At the r2SCAN level, In3Cu5O4 (C2) (-2% biaxial strain in the (001) plane) shows an E_strain of 1.230 meV per atom and a mean in-plane stress σ∥ (positive = tensile) of -0.342 GPa. At the PBE level, WZ gallium arsenide (under biaxial strain of -1.5% in the (0001) plane) shows an E_strain of 5.488 meV per atom and a mean in-plane stress σ∥ (positive = tensile) of -2.407 GPa. At the r2SCAN level, MoW7 (C2/m, No. 12) ((001)-plane biaxial strain: +2.4%, cell clamped out of plane) (remark: doubtful) shows an E_strain of 39.03 meV per atom. At the PET-OMat-S (machine-learned potential) level, TaNb2N3 (P-6m2) (+3% biaxial strain in the (0001) plane, other dimensions held) shows an E_strain of 44.60 meV per atom and a mean in-plane stress σ∥ (positive = tensile) of 19.93 GPa. According to MACE-MPA-0 (machine-learned potential), BiRuO3 (R3c) (-1.5% biaxial strain in the (0001) plane) (remark: doubtful: it relaxed to a cell whose proportions differ from the given one's by over 8%) has an E_strain of 3.931 meV per atom and a mean in-plane stress σ∥ (positive = tensile) of -3.190 GPa. At the MACE-MPA-0 (machine-learned potential) level, GaAlNP (Pmm2) (+1% uniaxial strain along [100], other dimensions held) shows an E_strain of 0.815 meV per atom and a uniaxial stress (tension positive) of 1.698 GPa. According to SevenNet-0 (machine-learned potential), ZnMg5O6 (C2/m, No. 12) (under biaxial strain of -2% in the (001) plane) has an E_strain of 7.654 meV per atom and a mean in-plane stress σ∥ (positive = tensile) of -6.530 GPa. According to LDA, MoWS2Te2 (P-6m2, No. 187) (under biaxial strain of +1.6% in the (0001) plane) has an E_strain of 7.114 meV per atom and a mean in-plane stress σ∥ (positive = tensile) of 3.346 GPa.